Calculated properties

Crystal; Space group; System; Functional; Remark; E_vac − E_F [eV]; lab value
C54 TiSi2 (001) surface; -; 8.5 Å thick film; AM05; -; 3.4; TiSi2 (Fddd): work function 4.1 eV
MnCdTe2 (10-10) surface; P-3m1, no. 164; 14.7 Å thick film; PBE; not the ground state; 4.8; -
TaMgN2; -; (110) thin film, ≈9-Å-thick layer, film plane {100} in the underlying cubic frame, outermost Mg exchanged for Ca; WC; -; 0.6; -
PbMg (100) surface; Pmma, no. 51; 10.7 Å thick film; PBE+D3(BJ); -; 3.8; -
SnZrS2Se2; -; 2D form; PBEsol; doubtful; 5.9; -
ordered Ti0.5Zr0.5N (110) surface; P4/mmm, no. 123; 8.8 Å thick film; r²SCAN; doubtful; 2.1; -
HfSeTe; P3m1, no. 156; 2D form, 2-layer-thick film; PBE; doubtful; 4.9; -
C; -; 2D form; PBE; doubtful; 4.2; -
ordered Hf0.5Zr0.5SeTe; Pm, no. 6; 2D form, 2-layer-thick film; LDA; -; 5.1; -
AgTi2 (001) surface; I4/mmm, no. 139; 18.1 Å thick film; PBE; -; 3.9; -
NiSi2; Fm-3m; (111) surface, 9.4 Å film; LDA; -; 4.7; NiSi2 (Fm-3m): work function 5.03 eV
ReTaSi4 (100) surface; C2/m, no. 12; 4.0 Å thick film; PBE; -; 4.5; -